At the r²SCAN+rVV10 level, CaBrCl (Pca21) shows a net spin moment of 0.0 μB per atom. According to PBEsol, at 300 K with vibrations, Li3In (Fm-3m) has an atomic volume at 300 K with phonon contributions (PBEsol) of 18.47 A^3/atom.